First-principles data

In experiments on AlAs (zincblende, F-43m), the bulk modulus is 77 GPa. We ran MACE-MPA-0 (machine-learned potential) on wurtzite AlAs and found that its bulk modulus B_0 is 86 GPa. When GeO3Sn (Pm-3m) is calculated with DFT (PBEsol), the bulk modulus B_0 is 157 GPa. We ran SevenNet-0 (machine-learned potential) on BiLiO6Zr2 (R3) and found that its bulk modulus B_0 is 87 GPa. Experimentally, NiO (Fm-3m) has a bulk modulus of 199 GPa (bunsenite, 298 K, isothermal). When NiO (Fm-3m) is calculated with DFT (PBEsol) (remark: doubtful), the bulk modulus B_0 is 236 GPa.